formula, symmetry, system, functional, remark, result, lab value
Ca3Hf5C5O3, P4/nmm, -, DFT-r2SCAN, -, E_form -1.8 eV/atom, -
NiCr2O4, P43212, -, r2SCAN+U, the magnetic order is undecided, net magnetization 0.1 μ_B/atom, "NiCr2O4 (spinel, Fd-3m): saturation moment per atom 0.0457 μB"
Nb4W9Se26, P-62c, -, r2SCAN+rVV10, -, G 20 GPa; elastic modulus 52 GPa, -
WGe, P4/nmm, -, DFT-r2SCAN, -, G 151 GPa; elastic modulus 368 GPa, -
Hg2GeO4, Fddd, "(010) surface plane, on: cation", DFT-r2SCAN, with the H2O and NH3 split, H2O adsorption energy minus NH3 adsorption energy on a metal/metalloid cation 0.24 eV, -
ScNi3, P4_12_12, -, DFT-r2SCAN, -, mass density 7.18 g/cm^3; signed distance to the hull of all other phases (positive above) 20 meV per atom; E_coh 4.88 eV/atom; density of states at the Fermi level 0.80 per eV per atom, -
GeSiB5, Cm, (021) surface plane, DFT-r2SCAN, may be polar, γ_surf 2.5 J m-2, -
monoclinic thallium gallium disulfide, -, -, DFT-r2SCAN, -, net magnetization 0.0 μ_B/atom, -
Zr3Fe5Al, C2/m, -, DFT-r2SCAN, -, average energy of a set of vacancies 2.75 eV, -
SrLaMg2O3F3, Pmc2_1, (110) surface plane, DFT-r2SCAN, -, γ_surf 1.1 J m-2, -
Mg4As2Te, P6_3/mmc, -, DFT-HSE06, -, calculated E_g 1.5 eV, -
HfZr3O8, I-42m, (105) surface plane, DFT-r2SCAN, -, γ_surf 1.5 J m-2, -
RhPdP, Pnma, (102) surface plane, DFT-r2SCAN, -, γ_surf 1.6 J m-2, -
Ba24Zr3RuO31S, P4mm, -, DFT-r2SCAN, -, mass density 5.54 g/cm^3; signed distance to the hull of all other phases (positive above) 86 meV per atom; E_coh 5.55 eV/atom, -
KCa2Au4, I4/mmm, (001) surface plane, DFT-PBEsol, -, γ_surf 0.3 J m-2, -
SnGe2Si, Cmcm, -, DFT-HSE06, -, calculated E_g 0.3 eV, -